r2SCAN with spin–orbit coupling gives tetragonal TiZrAs in I4/mmm, No. 139 (at the r2SCAN equilibrium geometry) a vF (Fermi-surface average) of 4.53 ×10⁵ m/s. r²SCAN predicts that D019 Mg0.75Cd0.25 (at the r2SCAN equilibrium geometry) has a vF (Fermi-surface average) of 10.5 ×10⁵ m/s. LAK gives CsCl-type TlY in Pm-3m, No. 221 (at the r2SCAN equilibrium geometry) a vF (Fermi-surface average) of 7.22 ×10⁵ m/s. HSE predicts that LiPd2Sn in Fm-3m (r2SCAN structure) (remark: the lattice has imaginary phonons at 295 K in one or more functionals) has a vF (Fermi-surface average) of 11.4 ×10⁵ m/s. GGA-PBEsol gives trigonal Cu2ZrP2 in P-3m1, No. 164 (at the r2SCAN equilibrium geometry) a vF (Fermi-surface average) of 6.28 ×10⁵ m/s. r2SCAN with spin–orbit coupling predicts that orthorhombic OsLa3 in Pnma, No. 62 (structure optimized with r2SCAN, axes chosen so that b > a > c) has a vF (Fermi-surface average) of 1.67 ×10⁵ m/s. LAK predicts that LuNiAl in P-62m (r2SCAN structure) has a vF (Fermi-surface average) of 4.81 ×10⁵ m/s. r²SCAN gives tetragonal Cu2SrAs2 in I4/mmm, No. 139 (at the r2SCAN equilibrium geometry) a vF (Fermi-surface average) of 5.84 ×10⁵ m/s. r2SCAN with spin–orbit coupling gives orthorhombic Sn4Sr in Cmcm, No. 63 (at the r2SCAN equilibrium geometry, lattice constants ordered a < c < b) a vF (Fermi-surface average) of 8.25 ×10⁵ m/s. r2SCAN with spin–orbit coupling gives tetragonal Zn12Y in I4/mmm, No. 139 (at the r2SCAN equilibrium geometry) a vF (Fermi-surface average) of 11.1 ×10⁵ m/s. LAK predicts that tetragonal IrCaSi3 in I4mm, No. 107 (at the r2SCAN equilibrium geometry) has a vF (Fermi-surface average) of 6.39 ×10⁵ m/s. GGA-PBEsol gives tetragonal In2Zr in I41/amd, No. 141 (at the r2SCAN equilibrium geometry) a vF (Fermi-surface average) of 5.45 ×10⁵ m/s. r2SCAN with spin–orbit coupling predicts that tetragonal PtBaGe3 in I4mm, No. 107 (at the r2SCAN equilibrium geometry) has a vF (Fermi-surface average) of 7.65 ×10⁵ m/s. GGA-PBEsol predicts that orthorhombic Ni2TaTe2 in Pnma, No. 62 (geometry optimized at the r²SCAN level, axis convention b < a < c) (remark: without dispersion, so weakly bound layers or chains may lie too far apart) has a vF (Fermi-surface average) of 3.47 ×10⁵ m/s. r²SCAN predicts that Ru9Zn7Sb8 in Fm-3m (r2SCAN structure) has a vF (Fermi-surface average) of 3.21 ×10⁵ m/s. LAK predicts that ZrRhSn in P-62c (r2SCAN structure) has a vF (Fermi-surface average) of 2.79 ×10⁵ m/s. GGA-PBEsol gives CrB-type PdZr (at the r2SCAN equilibrium geometry, lattice constants ordered a < c < b) (remark: the lattice has imaginary phonons at 295 K in one or more functionals) a vF (Fermi-surface average) of 4.02 ×10⁵ m/s. LAK gives orthorhombic In4PdSr in Cmcm, No. 63 (at the r2SCAN equilibrium geometry, lattice constants ordered a < c < b) a vF (Fermi-surface average) of 8.91 ×10⁵ m/s. r²SCAN gives θ-CuGa2 in P4/mmm (r2SCAN structure) a vF (Fermi-surface average) of 12.7 ×10⁵ m/s. r2SCAN with spin–orbit coupling predicts that CaPtGa in Pnma (r2SCAN structure, axes b < a < c) has a vF (Fermi-surface average) of 4.82 ×10⁵ m/s. HSE gives tetragonal BiBa2 in I4/mmm, No. 139 (at the r2SCAN equilibrium geometry) (remark: without dispersion, so weakly bound layers or chains may lie too far apart) a vF (Fermi-surface average) of 4.06 ×10⁵ m/s. HSE predicts that cubic SnLu3C in Pm-3m, No. 221 (at the r2SCAN equilibrium geometry) has a vF (Fermi-surface average) of 5.66 ×10⁵ m/s. LAK predicts that NiAs-type NbS (at the r2SCAN equilibrium geometry) (remark: the lattice has imaginary phonons at 295 K in one or more functionals) has a vF (Fermi-surface average) of 6.72 ×10⁵ m/s. HSE gives orthorhombic Re2Sc5C7 in Cmmm, No. 65 (structure optimized with r2SCAN, axes chosen so that b > a > c) a vF (Fermi-surface average) of 6.10 ×10⁵ m/s. GGA-PBEsol predicts that rhombohedral Sn2NaAs2 in R-3m, No. 166 (at the r2SCAN equilibrium geometry) (remark: without dispersion, so weakly bound layers or chains may lie too far apart) has a vF (Fermi-surface average) of 5.20 ×10⁵ m/s. HSE predicts that Ir4Si5 in P21/m (r2SCAN structure, axes b < a < c) has a vF (Fermi-surface average) of 8.85 ×10⁵ m/s. GGA-PBEsol gives cubic In7Pt3 in Im-3m, No. 229 (at the r2SCAN equilibrium geometry) a vF (Fermi-surface average) of 8.95 ×10⁵ m/s. r²SCAN gives tetragonal Ir2YSi2 in P4/nmm, No. 129 (at the r2SCAN equilibrium geometry) a vF (Fermi-surface average) of 5.37 ×10⁵ m/s. LAK predicts that orthorhombic Nb3B3C in Cmcm, No. 63 (structure optimized with r2SCAN, axes chosen so that b > a > c) has a vF (Fermi-surface average) of 5.84 ×10⁵ m/s. LAK predicts that orthorhombic AuLu2 in Pnma, No. 62 (geometry optimized at the r²SCAN level, axis convention b < a < c) has a vF (Fermi-surface average) of 3.56 ×10⁵ m/s. LAK predicts that Y3Ni4B4C3 in I4/mmm (r2SCAN structure) has a vF (Fermi-surface average) of 4.21 ×10⁵ m/s. LAK gives ZrNbP in Pnma (r2SCAN structure, axes b < a < c) a vF (Fermi-surface average) of 4.37 ×10⁵ m/s.